V_O near the a-ZrO2/a-SiO2 interface, at a depth of 4.7 Å in amorphous ZrO2 from interface 2, 2-fold coordinated by Zr by HSE06 hybrid DFT (remark: one site in one model; this method missed its lab check) → A_iso(91Zr) of the atom with the highest spin population, q = +1 -280.7 MHz
near-interface O vacancy complexed with 2 H atoms at o-Hf0.5Zr0.5O2(100)/a-SiO2, within non-crystalline SiO2, 0.6 Å from interface no. 1 by HSE06 hybrid DFT (remark: one site in one model; this method missed its lab check) → A_iso(91Zr) of the atom with the highest spin population, q = +1 -120.9 MHz
V_O near the a-ZrO2/a-Al2O3 interface, z = 0.1 Å into a-Al2O3 (z = 0 at interface 1), bonding neighbors: 2 Al, 1 Zr by HSE06 hybrid DFT (remark: one site in one model; this method missed its lab check) → A_iso(91Zr) of the atom with the highest spin population, q = -1 -50.5 MHz